First-principles data

InGaAlAs3 (P3m1) | DFT-PBEsol | lowest optical-branch frequency at the BZ center (negative for an imaginary mode) 42.39 1/cm